Computed values

Task: estimate the LDA result for perovskite-phase SrTiO3 with Ca occupying 4 of the Sr sites in 8 formula units (one quasi-random cell, (001) film at -3% biaxial strain, space group P42mc) (remark: not checked against measurements; for one orientation of the dopants).
Answer: ½(σ_11 + σ_22) in the film plane (positive when tensile) -7.0 GPa